Calculated properties

At the HSE06 level, a nanosheet of S2Zr (+4% uniaxial strain along a shortest lattice vector) shows an E_vac − E_CBM of 4.91 eV.

According to rev-vdW-DF2, a nanosheet of SSeSn (+1.2% biaxial strain in its plane) (remark: doubtful) has an E_vac − E_CBM of 5.36 eV.